Crystal & Space group & Case & Functional & Remark & Result \\
\hline
CaVI$_{4}$ & P2/m, monoclinic & - & HSE06+D3(BJ) & - & calculated band gap 3.62 eV \\
LaY$_{5}$Sb$_{6}$ & C2/m, monoclinic & +1.5% [100]/[010] shear strain & PBEsol & - & density of states within about 0.4 eV of the Fermi level 0.177 states/eV per atom; energy relative to the unstrained cell 0.780 meV/atom; shear stress 0.561 GPa \\
LaZn$_{2}$GeP & Cmcm, orthorhombic & - & MACE-MPA-0 (machine-learned potential) & - & lowest optical phonon at the zone centre (negative if imaginary) 21.78 cm⁻¹ \\
Ti$_{3}$Fe$_{3}$CN$_{5}$ & P3m1, trigonal & - & PET-OMat-S (machine-learned potential) & without LO-TO splitting & top optical phonon 711 cm⁻¹ \\
SrLi$_{2}$Pt & Cmcm, orthorhombic & - & HSE06 & - & elastic Debye temperature 203.9 K \\
ordered WSi$_{1.5}$Ge$_{0.5}$ & Amm2, orthorhombic & +2.4% [100] uniaxial strain & r2SCAN & - & volume 14.1 Å³ per atom \\
ordered Mg$_{0.4}$Hg$_{0.6}$S$_{0.2}$Se$_{0.8}$ & R3m, rhombohedral & - & HSE06 & - & calculated smallest direct gap 0.676 eV \\
VTaS$_{4}$ & P-1, triclinic & - & MACE-MPA-0 (machine-learned potential) & - & transverse speed of sound in a polycrystal 2.848 km/s; elastic Debye temperature 352.0 K \\